{"formula": "TiSi2", "sg": "Fddd", "case": "C54 structure, axes b < a < c, in biaxial tension in (100), equal strains in the plane, free along its normal", "xc": "GGA-PBEsol", "remark": "not checked against measurements; in r2SCAN an instability sets in before the peak", "theoretical strength σ_th under biaxial loading (first maximum of true stress vs. strain) [GPa]": 27.3, "engineering strain at the ideal biaxial strength [%]": 12}
{"formula": "HfO2", "sg": "P21/c", "case": "baddeleyite structure, axes a < b < c, β = 100°, in biaxial tension in (100), equal strains in the plane, free along its normal", "xc": "r²SCAN", "remark": "not checked against measurements; the functionals may not fail in the same way", "theoretical strength σ_th under biaxial loading (first maximum of true stress vs. strain) [GPa]": 15.7, "engineering strain at the ideal biaxial strength [%]": 5, "ideal-strength-to-biaxial-modulus ratio": 0.036}
{"formula": "GaN", "sg": "P6₃mc", "case": "wurtzite phase, (101̄0) biaxial tension, equal in-plane strains, zero stress normal to the plane", "xc": "GGA-PBEsol", "remark": "not checked against measurements; in r2SCAN an instability sets in before the peak", "theoretical strength σ_th under biaxial loading (first maximum of true stress vs. strain) [GPa]": 32.1, "engineering strain at the ideal biaxial strength [%]": 16}
{"formula": "TaN", "sg": "P6̄m2", "case": "WC structure, (0001) biaxial tension, equal in-plane strains, zero out-of-plane normal stress", "xc": "GGA-PBEsol", "remark": "not checked against measurements; in r2SCAN an instability sets in before the peak", "theoretical strength σ_th under biaxial loading (first maximum of true stress vs. strain) [GPa]": 68.5, "engineering strain at the ideal biaxial strength [%]": 20}
{"formula": "Mo", "sg": "Im3̄m", "case": "under equibiaxial tensile strain in the (100) plane, relaxed along the normal", "xc": "r²SCAN", "remark": "not checked against measurements", "theoretical strength σ_th under biaxial loading (first maximum of true stress vs. strain) [GPa]": 30.6, "engineering strain at the ideal biaxial strength [%]": 8.5, "ideal-strength-to-biaxial-modulus ratio": 0.057}
{"formula": "NiAl", "sg": "Pm3̄m", "case": "under equibiaxial tensile strain in the (110) plane, relaxed along the normal", "xc": "GGA-PBEsol", "remark": "not checked against measurements", "theoretical strength σ_th under biaxial loading (first maximum of true stress vs. strain) [GPa]": 19.3, "engineering strain at the ideal biaxial strength [%]": 12}
{"formula": "Si", "sg": "Fd3̄m", "case": "under equibiaxial tensile strain in the (110) plane, relaxed along the normal", "xc": "GGA-PBEsol", "remark": "not checked against measurements", "theoretical strength σ_th under biaxial loading (first maximum of true stress vs. strain) [GPa]": 17.8, "engineering strain at the ideal biaxial strength [%]": 18}
{"formula": "NiSi", "sg": "Pnma", "case": "MnP-type cell with c > a > b, balanced biaxial tensile strain in (001), normal direction unconstrained", "xc": "GGA-PBEsol", "remark": "not checked against measurements; the structure may change to another form before the highest stress; not well converged with the k-mesh, so an early peak may not be real", "theoretical strength σ_th under biaxial loading (first maximum of true stress vs. strain) [GPa]": 15.6, "engineering strain at the ideal biaxial strength [%]": 14.5}
{"formula": "SiC", "sg": "P63mc", "case": "4H polytype, in biaxial tension in (10-10), equal strains in the plane, free along its normal", "xc": "HSE06 on r2SCAN geometries", "remark": "not checked against measurements; in r2SCAN an instability sets in before the peak", "ideal biaxial strength estimated at the r2SCAN peak strain [GPa]": 49.3}
{"formula": "C", "sg": "Fd3̄m", "case": "under equibiaxial tensile strain in the (100) plane, relaxed along the normal", "xc": "r²SCAN", "remark": "not checked against measurements", "theoretical strength σ_th under biaxial loading (first maximum of true stress vs. strain) [GPa]": 115.2, "engineering strain at the ideal biaxial strength [%]": 26, "ideal-strength-to-biaxial-modulus ratio": 0.095}
{"formula": "RuAl", "sg": "Pm3̄m", "case": "under equibiaxial tensile strain in the (111) plane, relaxed along the normal", "xc": "r²SCAN", "remark": "not checked against measurements; run without spin, though a magnetic state lies lower at the highest stress; in r2SCAN an instability sets in before the peak", "theoretical strength σ_th under biaxial loading (first maximum of true stress vs. strain) [GPa]": 37.2, "engineering strain at the ideal biaxial strength [%]": 20, "ideal-strength-to-biaxial-modulus ratio": 0.084}
{"formula": "Al₂O₃", "sg": "R3̄c", "case": "corundum structure, equibiaxial tensile strain in the (112̄0) plane, out-of-plane stress relaxed", "xc": "HSE06 on r2SCAN geometries", "remark": "not checked against measurements; in r2SCAN an instability sets in before the peak", "ideal biaxial strength estimated at the r2SCAN peak strain [GPa]": 33.0}